Simulation summary

gamma-trisilicon tetranitride | PBE | frequency of the lowest Γ-point optical mode (negative values denote imaginary frequencies): 304.6 cm-1
PdNi3Ge2Si2 [Pm] | LDA | electronic density of states near the Fermi level (within about 0.2 eV): 0.299 states/eV per atom